Calculated properties

Task: estimate the ωB97X-D3(BJ) result for the gas-phase oxidative addition Cu(acac) + H2O → CuH(acac)(OH) (acac: acetylacetonate) (remark: a species has a lower, rearranged form).
Answer: Hirshfeld charge at the Cu center of the product 0.59 e